r2SCAN molecular dynamics gives one impact of a neutral 50 eV Kr atom on pristine Si(100) in the p(2×2) asymmetric-dimer structure (incident along the normal, on a line that passes 1.79 Å from Si at the top and 0.84 Å from Si 1.4 Å below the top, slab at 0 K) (remark: not checked against measurements; a longer run might end differently; not converged with the k-mesh; one trajectory, not a mean) a broken-bond count in the slab among the atoms that remain, after relaxation of 18 and a count of newly formed bonds among the remaining slab atoms after relaxation of 25.